{"formula": "TlOCl", "case": "S substitutional on Cl in a sheet, 1 in 8", "xc": "HSEsol", "remark": "doubtful", "CBM depth below vacuum [eV]": 6.37}
{"formula": "monoclinic TaPt2Se5Te", "sg": "Cm", "xc": "HSE06+D3(BJ)", "electronic density of states near the Fermi level (within about 0.4 eV) [states/eV per atom]": 0.179}